Computed values

- TaNb₆VC₄ [P3m1]: PET-OMAD-S (machine-learned potential) formation energy -0.54 eV/atom
- V3Sb2 [R-3m]: DFT (PBEsol) formation energy -0.18 eV/atom
- ordered TaW₀.₈Mo₀.₂ [P4/mmm]: PET-OMat-S (machine-learned potential) formation energy -0.11 eV/atom
- ordered LuTe₀.₅S₀.₅ [R-3m]: hybrid DFT (HSE06) formation energy -1.66 eV/atom
- Ni2B [I4/mcm]: BEEF-vdW formation energy -0.27 eV/atom; vs measured: formation enthalpy = -63.8 kJ/mol, or -0.22 eV/atom (tetragonal, 298 K)
- KHCl₂ [R-3m]: rev-vdW-DF2 formation energy -1.33 eV/atom
- Pt2Cu2Mn [R-3m]: PET-OMat-S (machine-learned potential) (remark: not the ground state) formation energy 0.02 eV/atom
- IrCo2AgAl4 [C2/m], C2/m order: DFT (r2SCAN) (remark: doubtful: it includes the strain energy of another functional's geometry) formation energy -0.47 eV/atom
- Y₆ScGaN₈ [P2/m]: DFT (PBEsol) formation energy -1.63 eV/atom
- Mg2YBiO6 [R3]: DFT (r2SCAN) formation energy -2.54 eV/atom
- Ti₂Si₅C₇ [R3m]: PET-OMat-S (machine-learned potential) formation energy -0.15 eV/atom
- Ta₂Co₃Al₃ [P4mm]: GAM formation energy -0.14 eV/atom
- ordered SrSi₀.₂₅Ge₀.₇₅ [Cm]: hybrid DFT (HSE06) formation energy -0.60 eV/atom
- Ta₅VRhNi [Pmm2]: PET-OMat-S (machine-learned potential) formation energy -0.18 eV/atom
- Sn2Cd2Se3Te [C2/m]: PET-MAD-S 1.6+D3(BJ) (machine-learned potential) formation energy -0.49 eV/atom
- Ca₂HfTiO₆ [P4/mbm]: rSCAN (remark: doubtful: it includes the strain energy of another functional's geometry) formation energy -3.57 eV/atom
- ordered GeS₀.₂₅Se₀.₇₅ [P4/mmm]: DFT-LDA (remark: doubtful: it includes the strain energy of another functional's geometry) formation energy -0.27 eV/atom
- SbSe2 [R-3m]: PET-OMAD-S (machine-learned potential) (remark: doubtful: it includes the strain energy of another functional's geometry) formation energy -0.16 eV/atom
- Ti₅Rh₃ [Im-3m]: PET-OMat-S (machine-learned potential) formation energy -0.63 eV/atom
- Mg₂Sn₂HgTe₅ [Cm]: DFT (PBEsol) formation energy -0.44 eV/atom
- SrAu3Ni2 [P6/mmm]: RPA@PBEsol (remark: doubtful: it includes the strain energy of another functional's geometry) formation energy -0.25 eV/atom
- Ti₄Ru₈SnGe₃ [Pm-3m]: r2SCAN-L formation energy -0.64 eV/atom
- MgZn₄SeTe₄ [R3m]: DFT (PBEsol) formation energy -0.50 eV/atom
- HgMoF₆ [Fm-3m]: hybrid DFT (HSE06) (remark: doubtful: it includes the strain energy of another functional's geometry) formation energy -2.16 eV/atom
- CuTlO₂ [P-4m2]: MACE-MPA-0 (machine-learned potential) formation energy -0.63 eV/atom
- CSi₇ [R-3m]: PET-OMat-S (machine-learned potential) formation energy 0.42 eV/atom
- ordered Cd₀.₈Zn₀.₂S [R3m]: WC (remark: doubtful: it includes the strain energy of another functional's geometry) formation energy -0.65 eV/atom
- HgScAlSe₂Te₂ [C2]: DFT (PBEsol) formation energy -0.65 eV/atom
- Hg3Zn2Se5 [Cm]: PET-MAD-S 1.6 (machine-learned potential) formation energy -0.49 eV/atom
- SrPb₃Ti₄O₁₂ [Amm2]: MACE-MPA-0+D3(BJ) (machine-learned potential) formation energy -2.74 eV/atom
- CoNi [Pm-3m]: AM05 (remark: doubtful: it includes the strain energy of another functional's geometry) formation energy 0.17 eV/atom
- LaCo2 [Fd-3m], spins ferromagnetic: DFT (PBEsol) formation energy -0.07 eV/atom